DFT results

We ran PBEsol on HSE06 geometries on a Ga vacancy with added 3 H (charge +3; spin moment 1 μB; 2.4 Å into the amorphous InGa3Zn2O8 from the interface; nearest its centre are In at 1.2 Å, O at 1.4 Å and H at 2.0 Å) in a stack of amorphous HfO2/amorphous InGa3Zn2O8 heterostructure (remark: atoms' shifts narrowly missed their lab check; one small model of the interface; includes a wider rearrangement of the stack; an unsure alignment; atoms move off their sites) and found that its defect-induced Ga 2p BE shift in the initial-state approximation (one atom, 3.8 Å from the defect center) is 0.07 eV, its defect-induced Zn 2p BE shift in the initial-state approximation (one atom, 3.8 Å from the defect center) is 0.33 eV, its defect-induced O 1s BE shift in the initial-state approximation (one atom, 4.0 Å from the defect center) is 0.44 eV, its defect-induced O 1s BE shift in the initial-state approximation (one atom, 4.2 Å from the defect center) is -0.01 eV, its defect-induced O 1s BE shift in the initial-state approximation (one atom, 4.4 Å from the defect center) is 0.34 eV and its defect-induced Zn 2p BE shift in the initial-state approximation (one atom, 4.6 Å from the defect center) is 0.37 eV.
We ran PBEsol on HSE06 geometries on an N vacancy (charge +1; 5.8 Å into the Al0.25Ga0.75N from the interface at the N face (000-1) of Al0.25Ga0.75N; nearest its centre are Ga at 1.9 Å, Ga at 1.9 Å and Al at 2.0 Å) in a stack of slab of Al0.25Ga0.75N with Si3N4-covered polar faces (remark: atoms' shifts narrowly missed their lab check; one small model of the interface) and found that its initial-state contribution to the defect-induced Ga 2p binding-energy shift ΔE_B, averaged over 2 atoms at a distance of 1.9 Å from the defect center is 0.62 eV, its defect-induced Al 2p BE shift in the initial-state approximation (one atom, 2.0 Å from the defect center) is 0.95 eV, its defect-induced Al 2p BE shift in the initial-state approximation (one atom, 2.6 Å from the defect center) is 0.48 eV, its defect-induced initial-state N 1s binding-energy shift averaged over 4 atoms 3.1 Å from the defect center (lower-valued of 2 site types at that distance) is 0.36 eV, its defect-induced N 1s core-level binding energy shift (initial-state approximation, mean of 3 atoms at 3.1 Å from the defect centre, higher-valued of 2 groups there) is 0.43 eV and its ground-state (initial-state) N 1s binding-energy shift due to the defect, averaged over 2 atoms 3.2 Å from the defect's centre, 3rd highest in value of the 3 sorts at that distance is 0.28 eV.
When an N vacancy (charge -1; 6.0 Å into the GaN from the interface at the N face (000-1) of GaN; nearest its centre are Ga at 1.8 Å, Ga at 1.8 Å and Ga at 1.8 Å) in a stack of slab of GaN with Si3N4-covered polar faces is calculated with PBEsol on HSE06 geometries (remark: atoms' shifts narrowly missed their lab check; one small model of the interface), the initial-state contribution to the defect-induced Ga 2p binding-energy shift ΔE_B, averaged over 4 atoms at a distance of 1.8 Å from the defect center is -0.33 eV, the defect-induced N 1s BE shift in the initial-state approximation (one atom, 3.0 Å from the defect center) is -0.16 eV, the defect-induced initial-state N 1s binding-energy shift averaged over 2 atoms 3.1 Å from the defect center (lower-valued of 2 site types at that distance) is -0.30 eV, the defect-induced N 1s core-level binding energy shift (initial-state approximation, mean of 2 atoms at 3.1 Å from the defect centre, higher-valued of 2 groups there) is -0.25 eV, the defect-induced Ga 2p BE shift in the initial-state approximation (one atom, 3.1 Å from the defect center) is -0.37 eV and the initial-state contribution to the defect-induced N 1s binding-energy shift ΔE_B, averaged over 3 atoms at a distance of 3.2 Å from the defect center is -0.49 eV.